Simulation summary

Task: estimate the LAK result for HfTa3O8 in Cmmm (remark: doubtful: it includes the strain energy of another functional's geometry).
Answer: ΔH$_f$ -2.87 eV atom⁻¹

Q: What does PET-MAD-S 1.6 (machine-learned potential) give for K$_2$TaVO$_6$ in P4/mmm, tetragonal?
A: The single-crystal elastic constant C44 is 112.9 GPa, the polycrystalline Poisson's ratio ν (Hill average) is 0.218, the polycrystalline longitudinal sound velocity is 7.961 km s⁻¹, the v$_t$ (polycrystal) is 4.779 km s⁻¹ and the Debye temperature from elastic constants is 689.5 K.